Calculated properties

## Pb<sub>2</sub>HfZrO<sub>6</sub> (P4/mmm), at a pressure of 16 GPa
DFT (LDA) results
remark: doubtful
longest Zr–neighbour distance in the first coordination sphere: 2.011 Å